Computed values

Q: What does PBEsol ΔSCF on r2SCAN geometries give for Sr_{Hf}-V_{O} in ordered Hf0.5Zr0.5O2 [Pc] (polar orthorhombic phase, Hf and Zr in alternate (001) planes, charge -2, on the O site with 2 Hf at 2.04 to 2.13 Å and 1 Zr at 2.17 Å, atom: O with 2 Zr at 2.08 to 2.22 Å, 1 Hf at 2.12 Å and 1 Sr at 2.52 Å, 2.5 Å from the defect) (remark: such values missed their lab check)?
A: The core-level O 1s binding-energy shift (relative to the same site in the perfect crystal) is -0.76 eV and the core-level O 1s binding-energy shift (relative to the mean over O's sites in the perfect crystal) is -0.53 eV.

Task: estimate the PBEsol ΔSCF on HSE06 geometries result for an N atom (bonded to 3 Si at 1.69 to 1.80 Å; 2.8 Å from the defect's centre; 1.5 Å into the amorphous Si3N4 from the interface) at an N dangling bond (backed by two Si) with Se in place of the N (charge 0; 4.2 Å into the amorphous Si3N4 from the interface) in a stack of SiO2-covered Si3N4 (remark: atoms' shifts narrowly missed their lab check; one small model of the interface).
Answer: core-level N 1s binding-energy shift (relative to the mean line inside the amorphous Si3N4 without the defect) -0.07 eV, initial-state part of the N 1s shift (relative to the mean line inside the amorphous Si3N4 without the defect) -0.11 eV and final-state (screening) part of the N 1s shift (relative to the mean line inside the amorphous Si3N4 without the defect) 0.04 eV

Q: What does HSE06 on r2SCAN geometries give for an O atom (bonded to 2 In and 2 Zn at 1.96 to 2.35 Å) in amorphous In-Zn mixed oxide with a molar In-to-Zn ratio of 2:1 (sample 5, generated by quenching, no defect introduced) (remark: such values missed their lab check; a learned potential made the glass)?
A: The quadrupole coupling C_Q of ¹⁷O is -2.84 MHz.

Task: estimate the ωB97M-V//ωB97X-D3(BJ) result for the gas-phase protolysis Ru(C2H5)Cp(CO)2 + CH3OH → Ru(CH3O)Cp(CO)2 + C2H6 (remark: this method missed its lab check on activation energies; part of the path wasn't followed, so the barrier may be higher).
Answer: transition-state enthalpy at 298 K (relative to the separated reactants, singlet path, step 2 of 2) 67.4 kJ/mol

Task: estimate the PBEsol ΔSCF on r2SCAN+rVV10 geometries result for a C atom (bonded to 3 H and N; one of 2 alike) of intact adsorbed HNMe2 on bare Ge(100) p(2×2) surface with tilted dimers (at a coverage of 0.78/nm²) (remark: not checked against measurements).
Answer: core-level C 1s binding-energy shift (relative to C bonded to 3 H and N in gaseous HNMe2) -0.41 eV

Q: What does r²SCAN give for a free-standing 2.88 nm thick (101) film of Al3Ti [I4/mmm] (tI8 D0₂₂ lattice, 33-layer slab cut 0.87 Å above the next Al layer, Al termination top and bottom, at 300 K, current parallel to [010], sphere-projected per atom)?
A: The share of the ballistic conductance (layer 7 from the top, Ti) is 10.0 %, the share of the ballistic conductance (layer 8 from the top, Al) is 0.6 %, the share of the ballistic conductance (layer 9 from the top, Al) is 0.6 %, the share of the ballistic conductance (layer 10 from the top, Al) is 0.5 %, the share of the ballistic conductance (layer 11 from the top, Ti) is 10.4 % and the share of the ballistic conductance (layer 12 from the top, Al) is 0.6 %.

Task: estimate the DD-PBE0 on HSE06 geometries result for a pair made of Si on the C site and vanadium at the Si position in 4H-SiC [P63mc] (4H polytype, charge 0, spin 1/2, on the quasi-cubic site of C and the quasi-cubic site of Si, about C1 symmetry, nucleus: Si with 3 Si at 2.18 to 2.19 Å and 1 V at 2.28 Å, part of the defect, 2.28 Å from the atom with the most spin) (remark: the isotropic part lacks core polarization).
Answer: isotropic ²⁹Si hyperfine coupling a 40.5 MHz and axial ²⁹Si hyperfine coupling b (A∥ = a + 2b) 0.49 MHz

Task: estimate the HSE06 on r2SCAN geometries result for BAs (F-43m) with 3.12% of the B atoms replaced by Cd (1.1×10²¹ cm⁻³) (periodic dopants in the neutral charge state, lattice vectors of the r2SCAN-relaxed undoped host, spin-orbit effects omitted) (remark: not checked against measurements; its carriers are neither clearly free nor bound; the valence band edge is ill-defined).
Answer: shift on doping of the lowest level into which the valence band edge splits -0.844 eV, spectral weight of the lowest level into which the valence band edge splits 26 %, shift on doping of the second-lowest level into which the valence band edge splits 0.397 eV and spectral weight of the second-lowest level into which the valence band edge splits 70 %

Q: What does r2SCAN-D4/SMD//B3LYP-D4 give for aqueous-phase Al–N bond scission by HF + H3O⁺ in the AlN model cluster AlF2(H2O)-NHAl(OH)2(H2O) (microsolvated by 3 additional H2O, c(preassociated etchant) = 1 mol/L, entering ligand first adds to the metal center) (remark: this method missed its lab check; the metal has fewer neighbors than in many solids, so may react far more easily than its film; the metal may hold too few waters; ωB97M-V's barriers on metals are below measured ones; forms with a further bridge, which can be much lower, were left out)?
A: The Gibbs energy barrier at 25 °C (largest rise from the reactants or any minimum reached first) is 54.5 kJ/mol and the log10 of the Eyring rate per bond in s⁻¹ (25 °C, 1 mol/L of preassociated etchant) is 3.3.

Q: What does LAK on r2SCAN geometries give for an O atom (bonded to 1 Ga and 2 Zn; to 2 Ga and 2 Zn without the defect; 3.56 Å from the defect) at an O vacancy (charge +2; the missing O was bonded to 1 In, 1 Ga and 1 Zn; nearest metals Zn at 2.7 Å, Zn at 2.7 Å, Ga at 2.8 Å, In at 3.1 Å and Ga at 3.6 Å) in non-crystalline In–Ga–Zn oxide with [In]:[Ga]:[Zn] = 2:1:2 (remark: such values missed their lab check; a learned potential made the glass; includes a lasting rearrangement of the glass)?
A: The quadrupole coupling C_Q of ¹⁷O is 3.76 MHz.

Q: What does r2SCAN on HSE06 geometries give for Cr_{Ga} in GaAs (charge 0, spin 3/2, about C3v symmetry, nucleus: As with 4 Ga at 2.45 Å, 6.25 Å from the atom with the most spin, mean of 3 alike)?
A: The net spin on the atom (in its Voronoi cell) is 0.001 electrons.

Q: What does RPBE give for grain boundary diffusion of H along the Σ5 (210)[001] symmetric tilt grain boundary in fcc Ag (remark: the same calculation in r2SCAN missed its lab check)?
A: The migration barrier of the interstitial H (along [001]) is 0.16 eV and the migration barrier of the interstitial H (along [1-20]) is 0.15 eV.

Q: What does HSE06 give for Mg_{Hf}-Ti_{Hf} in ferroelectric orthorhombic HfO2 (ground-state structure at each charge state q) (remark: the pair may not be bound; the supercell may bias an open shell's anisotropy; not checked against measurements)?
A: The change in formation energy at a hydrostatic volume change of -1.5% (charge -3, Fermi level at the valence band top) is 71 meV, the change in formation energy at a hydrostatic volume change of +1.5% (charge -3, Fermi level at the valence band top) is -78 meV, the change in formation energy at -2% biaxial strain in the (001) plane (charge -3, Fermi level at the valence band top) is -67 meV, the change in formation energy at +2% biaxial strain in the (001) plane (charge -3, Fermi level at the valence band top) is -118 meV, the change in formation energy at -1% strain under uniaxial stress along [100] (charge -3, Fermi level at the valence band top) is -45 meV and the change in formation energy at +1% strain under uniaxial stress along [100] (charge -3, Fermi level at the valence band top) is 32 meV.

Task: estimate the r²SCAN result for amorphous InGaZnO4 containing an O_i defect (at a site where it rests at charge 0 as a peroxide ion, with O bonded to Ga at 1.87 Å, Zn at 2.24 Å, and O bonded to Zn at 2.02 Å, Zn at 2.17 Å, In at 2.31 Å) (remark: a learned potential made the glass; not checked against measurements, and a related check on crystals missed; one site in one model; includes a lasting rearrangement of the glass).
Answer: transition level above valence band (0/-2) 0.68 eV

Task: estimate the B3LYP-D4/C-PCM result for the second intermediate in the aqueous cleavage of the Si-Si bond of SiH(OSiH3)(SiH3)-SiH3 (a cluster model of silicon's native oxide) by OH⁻ with N(CH3)4⁺ (3 further explicit waters, etchant at 1 mol/L, its parts already together, associative path; at this point: with the bond broken and a new group on the center).
Answer: Si-Si distance (bond to the leaving group) 4.057 Å

Q: What does r²SCAN give for an O atom (bonded to 1 In, 1 Ga and 2 Zn; 2.82 Å from the defect) at interstitial H (charge +1; as a hydroxyl; nearest metals Ga at 2.6 Å, Ga at 2.6 Å, In at 2.7 Å, Zn at 2.8 Å and Ga at 2.8 Å) in amorphous In-Ga-Zn oxide (In:Ga:Zn = 2:3:1) (remark: not checked against measurements; a learned potential made the glass; includes a lasting rearrangement of the glass; without the cell's charged background, about 0.2 eV higher per unit of positive charge; with the core hole its sign may differ)?
A: The initial-state O 1s binding-energy shift (relative to its element's mean in the defect-free film) is 0.02 eV and the initial-state O 1s binding-energy shift (relative to the same atom without the defect) is -0.04 eV.

Q: What does ωB97M-V//ωB97X-D3(BJ) give for gaseous NbCl4(NMe3) (name: tetrachloro(trimethylamine)niobium) (remark: not checked against measurements)?
A: The adiabatic electron affinity is 2.38 eV.

Task: estimate the transition-state theory on PBEsol with r2SCAN+rVV10's prefactor result for an isolated Al adatom at a close-packed step edge of Au(100) (remark: the same calculation in r2SCAN+rVV10 missed its lab check on barriers).
Answer: rate per path of hopping along the step's foot (25 °C) 25 s⁻¹, rate per path of hopping along the step's foot (100 °C) 5000 s⁻¹, rate per path of hopping along the step's foot (250 °C) 2.1e+06 s⁻¹ and rate per path of hopping along the step's foot (400 °C) 5.9e+07 s⁻¹

Q: What does r2SCAN + Kubo-Greenwood on PBEsol geometries give for randomly placed Ti atoms on Si sites in TiSi [Pnma] (6.2 per 100 lattice sites, or 12% of the Si sites, begun with parallel moments, atoms at rest, averaged over directions, two spin channels in parallel) (remark: spin mixing could raise it; may be somewhat high, as the method gives the perfect crystal a resistivity too; the host has few or slow carriers, so it may be off severalfold; some moments ended antiparallel, which may not be the lowest order; this functional tends to overestimate metals' moments; relaxed without spin)?
A: The residual resistivity is 168 μΩ cm and the residual resistivity per defect concentration is 27 μΩ cm per % of sites.

Q: What does HSE06 give for Mg_{Si}-H_{i} in β-Si3N4 [P63/m] (total magnetic moment 1 μB for q = -2 and 0 μB for q = -3) (remark: one charge is never the lowest (negative U); it has rearranged away from the named sites; the pair isn't bound at some charges)?
A: The transition level above valence band (-2/-3) is 3.57 eV and the transition level below conduction band (-2/-3) is 2.20 eV.

Q: What does RPBE on r2SCAN+rVV10 geometries give for one Mg atom on suspended single-layer 1H-WSe2 with a pair of neighbouring V_Se in the upper face (remark: the same calculation in r2SCAN+rVV10 missed its lab check)?
A: The binding energy (at its deepest site, against the free atom, positive if bound) is 0.73 eV, the energy relative to the free atom (at the transition state for passing through) is 2.87 eV, the energy relative to an adatom on the pristine sheet (at its deepest site) is -0.78 eV and the energy relative to an adatom on the pristine sheet (at the transition state for passing through) is 2.82 eV.

Task: estimate the HSE06-D3(BJ) on r2SCAN+rVV10 geometries result for a bilayer of GaSe-type Ga2SSe (S-Ga-Ga-Se from the bottom) on HfS2 in AbC BaaB stacking (atomic planes listed from the bottom, A/B/C for anions, layers strained to share one in-plane unit cell) (remark: not checked against measurements).
Answer: electrostatic potential step (vacuum above minus below) 175.2 mV

Task: estimate the harmonic transition-state theory on r2SCAN+rVV10//rev-vdW-DF2 result for the dissociation of adsorbed CH3OH into adsorbed CH3O and H on Ru(10-15) at an EtCp precoverage of 1.8 nm⁻² (A = 1.69 nm²) (remark: the same calculation in rev-vdW-DF2 missed its lab check on clean surfaces' barriers; any barrier to entering the layer is left out).
Answer: log10 of the reaction probability per collision from the gas (300 °C, if the layer doesn't block it) 0.0

Q: What does PBEsol give for rock-salt MgO with 1 Ga and 1 Li on Mg sites in a 16-formula-unit supercell (minimum-energy arrangement found, unstressed, SG I4/mmm, axes of the pseudocubic cell labeled a ≤ b ≤ c, single domain, T = 0 K, fixed strain) (remark: the same calculation in r2SCAN+rVV10 missed its lab check; r2SCAN+rVV10 misses the rise in permittivity seen in real (Be,Mg)O films)?
A: The mean static permittivity is 11.1, the static permittivity along a is 11.2, the static permittivity along b is 11.2 and the static permittivity along c is 10.9.